First-principles data

| Compound | Symmetry | Case | Theory | Remark | Result |
|---|---|---|---|---|---|
| a-InGaZnO4 | - | Ga atom (bonded to 4 O; 3.55 Å from the defect) at an O vacancy holding one H (charge -1; as H on metal; the missing O was bonded to 2 Ga and 1 Zn; nearest metals Ga at 1.5 Å, Ga at 1.5 Å, Zn at 2.0 Å, Zn at 3.8 Å and In at 3.8 Å) | LAK on r²SCAN geometries | such values missed their lab check; a learned potential made the glass; metals trap two of the electrons, and in HSE06 such forms are almost never as stable as charge +1 | C_Q(⁷¹Ga) 11.3 MHz |
| clean InP(110) surface with an adsorbed W_3 cluster | - | lowest form found, including any reaction with the surface | rev-vdW-DF2 | the same calculation in r2SCAN+rVV10 missed its lab check; an atom lies within the surface; may include a change of the surface itself; the lowest form lies wholly beneath the top layer; it reacts with the surface, and a lower structure may well be missing | cluster binding energy per atom vs. separated adatoms on the surface (positive = bound) 0.93 eV |
| clean (110) face of GaSb | - | reaction PH2C(CH3)3(g) → PHC(CH3)3* + H* (dissociative adsorption; PHC(CH3)3 goes to the Ga atom and H to the Sb atom) at two bonded surface atoms (bare Ga and bare Sb), 1.58 nm² cell | r²SCAN+rVV10 | - | bond distance of the new P-Ga bond in the product state 2.34 Å; bond distance of the new H-Sb bond in the product state 1.70 Å |
| H-containing amorphous SiBCN (8 at.% H, simulated as Si28B24N54C8H10) | - | reaction B-C + HBr → B-Br + H-C of one molecule with one B-C bond, at one 1.57 Å bond picked as typical, with the attacked B bonded to 2 N and 1 C, and the leaving C to 2 B and 2 Si at angles of 108°, 113° and 114° to the bond | r²SCAN+rVV10 | not checked against measurements; the glass is a bond-switching model; this glass's gap and easiest reactions may be those of defects | relative energy ΔE of the reactant complex (free gas + empty glass = 0) 2.20 eV |
| a-GaZnO (Ga:Zn = 2:1) | - | Ga atom (bonded to 5 O at 1.87 to 2.14 Å), defect-free, quenched sample 5 | DFT-r2SCAN | such values missed their lab check; a learned potential made the glass | C_Q(⁷¹Ga) 12.9 MHz; quadrupole asymmetry parameter η 0.74 |
| Si-I | - | (Pt_{Si}–Te_{Si}) defect complex, net spin 1 μB at charge +1 and 0 μB at charge 0 | DD-r²SCAN + one-dimensional multiphonon theory with HSE06 coupling | the spin is unsure; from an extrapolated curve; other routes probably dominate; such values missed their lab check badly, and real capture can be far faster | σp (direct multiphonon, 300 K, q = 0) 4.1e-19 cm² |
| HfO2 | Pca21 | Al on Hf's site next to Y on Hf's site, charge -1, spin 1/2, about C1 symmetry, nucleus: Y with 7 O at 2.13 to 2.56 Å, part of the defect, 2.56 Å from the atom with the most spin | DD-PBE0 on HSE06 geometries | this charge is never the stable one; the electron may be partly the host's own; the isotropic part lacks core polarization | A_iso(⁸⁹Y) -0.35 MHz; anisotropic ⁸⁹Y hyperfine parameter b (A∥ = a + 2b) -1.07 MHz |
| the reaction Ru(C2H5)Cp(CO)2* → Ru(C2H5)Cp(CO)* + CO* on Ru(10-15) precovered with 8.9 CO per nm² | - | 1.69 nm² cell | harmonic transition-state theory on r²SCAN+rVV10//rev-vdW-DF2 | the same calculation in rev-vdW-DF2 missed its lab check on clean surfaces' barriers; may be too fast, as any rise to the separated fragments isn't counted | log10 of the rate constant of the forward reaction in s⁻¹ at 200 °C 4.9; log10 of the rate constant of the forward reaction in s⁻¹ at 300 °C 6.3; log10 of the rate constant of the forward reaction in s⁻¹ at 400 °C 7.3 |
| AlN(10-10) (clean surface) | - | reaction PH3(g) → PH2* + H* (dissociative adsorption; PH2 goes to the Al atom and H to the N atom) at two top atoms that face each other across a trough (bare Al and bare N), 1.23 nm² cell | r²SCAN+rVV10 | not checked against measurements | reactant adsorption energy (negative if bound) -1.16 eV; reaction energy ΔE (separated reactants → product) -1.86 eV |
| (001)-oriented monoclinic P21/c ZrO2 between two O-ended IrO2(100) electrodes, short-circuited | - | 8 cation planes thick, clamped to the polar phase's lattice, twofold axis a along the polar phase's long axis, rutile IrO2 strained to fit the film, single domain, planes counted from an interface, mean of both sides | r²SCAN+rVV10 | not checked against measurements; an electrode reconstructed | local density of states at the Fermi energy in cation plane 1 0.035 per eV per cation; local density of states at the Fermi energy in cation plane 2 0.0013 per eV per cation; local density of states at the Fermi energy in cation plane 3 0.00012 per eV per cation; local density of states at the Fermi energy in cation plane 4 8.5e-06 per eV per cation |
| MgZnO2 (Pmc21) with Zr on 3.12% of the Mg sites (6.6×10²⁰ cm⁻³) | - | ordered alloy, periodic array of neutral dopants, at the undoped r2SCAN lattice, no spin-orbit coupling | TASK on r²SCAN geometries | not checked against measurements | free electrons per dopant 2 |
| conversion of adsorbed CH3CH2I to adsorbed CH2CH2I plus adsorbed hydrogen on Ir(111) covered beforehand by 1.9 hfac per nm² | - | 1.61 nm² cell, hfac: hexafluoroacetylacetonate | optB88-vdW//rev-vdW-DF2 | not checked against measurements | reaction energy at infinite separation of the adsorbed species 0.13 eV |
| TiAl3 | I4/mmm, #139 | S trapped at a vacancy of Al, the lowest of the inequivalent Al sites | DFT-r2SCAN | not checked against measurements | log₁₀(N_vac/N_host) for a trapped S fraction of 0.5 at T = 100 °C -63.2; log₁₀(N_vac/N_host) for a trapped S fraction of 0.5 at T = 400 °C -35.4; log₁₀(N_vac/N_host) for a trapped S fraction of 0.5 at T = 800 °C -22.5 |
| adsorbate-free Co (0001) facet | - | Cl atom (in ClMoO2; bonded to Mo) of the adsorbed product of the step MoO2Cl2 → MoO2Cl* + Cl*, coverage 1.19 per nm² | RPBE ΔSCF on r²SCAN+rVV10 geometries | not checked against measurements; the product may have lower forms | Cl 2p3/2 binding energy shift relative to Cl bonded to Mo in gas-phase MoO2Cl2 (work function of the adsorbate-free surface added) -3.12 eV |
| wurtzite ZnO | P63mc | Tc on Zn's site, charge +1, spin 2, about Cs symmetry, nucleus: Zn with 4 O at 1.93 to 2.03 Å, 2.99 Å from the atom with the most spin, mean of 2 alike | DD-PBE0 on HSE06 geometries | - | ⁶⁷Zn quadrupolar coupling constant CQ 21.9 MHz; atomic spin population (Voronoi partitioning) 0.006 electrons |
| Mo-doped MgZnO2 (Pmc2₁), 12.5% Mo_Mg, 2.6×10²¹ cm⁻³ | - | ordered alloy, periodic array of neutral dopants, at the undoped r2SCAN lattice, site symmetry 1, no spin-orbit coupling | TASK on r²SCAN geometries | not checked against measurements; the host is distorted throughout the cell; another form is close in energy, and other methods may prefer it | mean energy of the lowest Mo d majority-channel level in the conduction band above the VB edge 4.30 eV; lower band edge of the lowest majority-channel Mo d resonance in the conduction band with respect to the VBM 4.18 eV; lowest majority-spin Mo d CB resonance, upper edge above Ev 4.35 eV; electron filling of the lowest-lying majority-spin molybdenum d level within the conduction band 0.0 %; percentage of the lowest majority-spin Mo d level in the conduction band residing on Mo 68 % |
| S vacancy near the interface of amorphous Al2O3 on monolayer MoS2 | - | 1.5 Å into the monolayer MoS2 from interface 2, total charge +1, reaction: H in the S vacancy → the vacancy + H on a nearby anion | r²SCAN+rVV10 | one path at one site in one model; only H's modes are counted; not checked against measurements | ZPE correction to Ea,fwd with ordinary hydrogen (protium) 0.014 eV; ZPE(TS) − ZPE(initial state), D isotope 0.010 eV; ΔZPE of the reverse barrier with hydrogen -0.133 eV; ZPE(transition state) − ZPE(final state) for deuterium -0.094 eV; ΔE_ZPE (reaction, H) 0.147 eV; ZPE correction to the reaction energy (D) 0.104 eV |
| stack of α-In2Se3 (fourfold side up), α-In2Se3 (fourfold side down) and α-In2Se3 (fourfold side down) (bottom to top) in AcBbA BcCaB CaAbC stacking | - | sites lettered from the bottom, anions in capitals | optB86b-vdW | not checked against measurements; rough, as the gap is nearly or fully closed; sensitive to the choice of valence shells | interlayer binding energy per unit area per interface 19.73 meV/Å² |
| ordered Hf0.5Zr0.5O2 | Pc, #7 | (La_{Zr}–La_{Zr}) defect complex, polar orthorhombic phase, Hf and Zr in alternate (001) planes, charge -1, spin 1/2, about C1 symmetry, nucleus: La with 8 O at 2.30 to 2.85 Å, part of the defect, 2.3 Å from the atom with the most spin | PBEsol on HSE06 geometries | this charge is never the stable one | atomic spin population (Voronoi partitioning) 0.037 electrons |
| amorphous mixed oxide of indium, gallium and zinc in the atomic proportions 1:3:2 | - | Zn atom (bonded to 4 O; 2.91 Å from the defect) at an O vacancy with one H 3.6 Å away (charge -1; as H on metal; the missing O was bonded to 1 Ga and 3 Zn; the metals nearest to the vacant site are Zn at 1.2 Å, Ga at 1.6 Å, Zn at 2.4 Å, Ga at 3.0 Å and Ga at 3.5 Å) | LAK on r²SCAN geometries | such values missed their lab check; a learned potential made the glass; metals trap two of the electrons, and in HSE06 such forms are almost never as stable as charge +1 | ⁶⁷Zn quadrupole coupling C_Q (eQV_zz/h) 49.0 MHz |
| V_O near the SiO2/Al0.25Ga0.75N interface on the polar faces of Al0.25Ga0.75N | - | 3.0 Å into the amorphous SiO2 from interface 1, the metal face, (0001), of Al0.25Ga0.75N against SiO2, total charge 0, reaction: Si-Si + H2O → Si-OH + H-Si | DFT-r2SCAN | one path at one site in one model; may include a change elsewhere in the stack; not checked against measurements | energy of the reaction-path starting point relative to the neutral site and H2O at infinite separation -1.46 eV; ETS − E(site⁰) − E(H2O, gas) 1.94 eV; energy change from the isolated neutral site and gaseous H2O to the final state -0.87 eV |
| aqueous Sc-N scission with the HF/H3O⁺ pair as the etchant (ScF2(H2O)-NHSc(OH)2(H2O) cluster for ScN) | - | 3 further explicit waters, etchant at 1 mol/L, its parts already together, a path on which the metal first binds the new group | LC-ωPBE-D3(BJ)/SMD//B3LYP-D4 | this method missed its lab check; the metal has fewer neighbors than in many solids, so may react far more easily than its film; the metal may hold too few waters; ωB97M-V's barriers on metals are below measured ones; forms with a further bridge, which can be much lower, were left out | Gibbs energy of activation at 25 °C taken as the largest increase from the reactants or any preceding minimum 54.3 kJ/mol; per-bond log10 TST rate (rate in s⁻¹) for 1 M preassociated etchant at T = 25 °C 3.3 |
| pristine TiN(100) | - | Si atom (in I3Si; bonded to 3 I, and to Ti of the surface) of reacted SiI4 (split into I3Si (on Ti) and I (on Ti)), coverage 0.86 per nm² | r²SCAN on r²SCAN+rVV10 geometries | other products may be lower | ground-state Bader charge of Si 0.91 e; atoms-in-molecules (AIM) charge on Si with the core vacancy present and its charge counted 0.08 e; Bader electrons gained by the adsorbate upon core-hole creation (overestimates the charge transfer) 0.98 |
| missing O atom near the interface of amorphous La2O3 with amorphous HfO2 | - | 5.2 Å into the amorphous HfO2 from interface 2, at a site bonded to 3 Hf | DFT-r2SCAN | one site in one model; the glass itself may hold the carrier; the same calculation in HSE06 missed its lab check | thermodynamic transition level ε(-1/-2) relative to the valence band maximum of amorphous La2O3 3.60 eV |